Computed values

Cu3PaTe4 in P-43m
functional: r2SCAN+rVV10
shear modulus of elasticity: 15 GPa
Young modulus: 39 GPa

Cu₂Ni₃Sc in R3m
functional: DFT-r2SCAN
shear modulus of elasticity: 76 GPa
Young modulus: 197 GPa

Cd6HfO8 in Fm-3m
functional: DFT-r2SCAN
shear modulus of elasticity: 48 GPa
Young modulus: 128 GPa

MgNiGeO4 in Imma
functional: r2SCAN+U
shear modulus of elasticity: 100 GPa
Young modulus: 256 GPa